formula	space group	case	functional	mean lattice thermal conductivity at 300 K by the Boltzmann equation in HSE06, with one element's mass changed [W/(m K)]	lattice thermal conductivity in its best direction at 300 K by the Boltzmann equation in HSE06, with one element's mass changed [W/(m K)]	lattice thermal conductivity in its worst direction at 300 K by the Boltzmann equation in HSE06, with one element's mass changed [W/(m K)]	ratio of the best direction's lattice thermal conductivity to the worst's at 300 K by the Boltzmann equation in HSE06, with one element's mass changed	mean lattice thermal conductivity with one isotope of each element at 300 K by the Boltzmann equation in HSE06, with one element's mass changed [W/(m K)]	mean width of the phonons, as a share of their frequency, at 300 K by the Boltzmann equation in HSE06, with one element's mass changed [%]
LuCu3In2O6	C2/m, monoclinic	temperature: 300, grain: 50, mass of: Lu, mass: 114.8	Boltzmann equation in the hybrid HSE06, with Lu's mass set to 114.8	25.64	37.83	19.12	1.98	25.98	1.30
Ga2SiS	I-42d, tetragonal	temperature: 300, mass of: S, mass: 16.0	Boltzmann equation in the hybrid HSE06, with S's mass set to 16	14.21	14.81	13.92	1.06	14.53	0.81
GeSi	R-3m, rhombohedral	temperature: 300, mass of: Si, mass: 7.0	Boltzmann equation in the hybrid HSE06, with Si's mass set to 7	120.54	122.96	115.70	1.06	201.85	0.16